Calculated properties

According to GGA-PBEsol, RbKZn2Sb2 in P-3m1 has a θD from the mean sound velocity of 218.5 K.

At the revM11 level, cubic NbRhGe in No. 216 (+1.5% axial strain in the [110] direction) shows a theoretical Eg (direct) of 6.258 eV.